First-principles data

Ni diffusion along the Σ3 (112)[1-10] symmetric tilt grain boundary in fcc Al / r²SCAN (remark: this method missed its lab check) / energy difference between substitutional Ni and the most stable state of Ni there: 0.25 eV / relative energy of the substitutional Ni–vacancy pair on Al sites, referenced to the most stable Ni state there: 0.55 eV / ΔE_int for Ni (interstitial or interstitialcy, relative to the most stable Ni state there): 0.00 eV